We ran MACE-MPA-0 (machine-learned potential) on Sc4PAsBi2 in P2/m (at a pressure of 0.5 GPa) (remark: without LO-TO splitting) and found that its top zone-centre optical mode is 308 cm-1.